First-principles data

At the HSE06 level, neutral scandium on the gallium site (Sc(Ga)) (4-fold site) in Sr2ScAu4Ga3 (space group P-4m2) (supercell of 30 atoms) shows an electronic density of states near the Fermi level (within about 0.4 eV) of 0.480 states/eV per atom.
At the LDA level, a neutral Sc vacancy (14-fold site) in Mg5Sc3 (space group Cmmm) (32-atom cell) shows an electronic density of states near the Fermi level (within about 0.4 eV) of 0.880 states/eV per atom.